formula & space group & case & functional & ionization energy [eV] \\
\hline
ordered Cd$_{0.8}$Hg$_{0.2}$O & I4/m & (001)-oriented surface, 9.4 Å thick & HSE06 & 5.45 \\